## α-cristobalite SiO<sub>2</sub>(101) at a hydroxyl coverage of 4.9 nm⁻² (one OH per silanol Si), reaction O-Sn(NMe2)(OH)2* + H2O → O-Sn(OH)3* + HNMe2 (co-reactant's ligand exchange; following O-H* + Sn(NMe2)4 → O-Sn(NMe2)3* + HNMe2 and then O-Sn(NMe2)3* + H2O → O-Sn(NMe2)2(OH)* + HNMe2 and then O-Sn(NMe2)2(OH)* + H2O → O-Sn(NMe2)(OH)2* + HNMe2; the grafted Sn is bonded to one O of the surface), 1.63 nm² cell
transition-state theory on HSE06-D3(BJ)//r2SCAN+rVV10 with a CCSD(T) cluster correction results
remark: r2SCAN+rVV10 missed its lab check on barriers; the products lie above the transition state
log_10 k(400 °C) for barrier crossing by the adsorbed reactant (k in s⁻¹): 10.8

## β-Si<sub>3</sub>N<sub>4</sub>(0001) with 6.0 Si-H and 6.0 NH per nm², etch step (*N)2(*NH)SiH + HF(g) + HF(g) → (*N)(*NH)SiHF + *NH + HF(g) (HF breaking the Si-N back bond (to *N), with a second HF as the proton's relay), 1.50 nm² cell
transition-state theory on HSE06-D3(BJ)//r2SCAN+rVV10 with a ωB97M-V cluster correction results
remark: r2SCAN+rVV10 missed its lab check on barriers; the products lie above the transition state
log10 of the forward rate constant (s⁻¹) at 25 °C, starting from the adsorbed reactant: -3.0
log10 of the forward rate constant (s⁻¹) at 250 °C, starting from the adsorbed reactant: 3.5
log10 of the forward rate constant (s⁻¹) at 600 °C, starting from the adsorbed reactant: 6.9

## (2×1)-reconstructed Si(100) carrying one F on every dimer atom, etch step (*Si)2(*SiF)SiF + HF(g) → (*Si)2SiF2 + *SiHF (HF breaking the Si-Si dimer bond), 1.18 nm² cell
transition-state theory on rev-vdW-DF2//r2SCAN+rVV10 results
remark: r2SCAN+rVV10 missed its lab check on barriers
base-10 logarithm of the forward rate constant in s⁻¹ at 25 °C, with the adsorbed state as the initial state: -10.8
base-10 logarithm of the forward rate constant in s⁻¹ at 250 °C, with the adsorbed state as the initial state: -0.8
base-10 logarithm of the forward rate constant in s⁻¹ at 600 °C, with the adsorbed state as the initial state: 4.5

## otherwise uncovered germanium (001) surface with 2×1 periodicity, reaction SnH2* → SnH* + H* (decomposition of an adsorbed fragment; the group's H moves to a surface Ge atom that is bonded to its site) bridging neighbouring atoms of two dimers in one row (Ge and Ge), 2.56 nm² cell
transition-state theory on r2SCAN+rVV10 results
remark: this method missed its lab check on barriers; a state with two lone dangling bonds may have a lower, spin-polarized form; the surface rearranged as it relaxed
log10 k (k in s⁻¹) at 300 °C: 7.7
log10 k (k in s⁻¹) at 400 °C: 8.4
log10 k (k in s⁻¹) at 500 °C: 9.0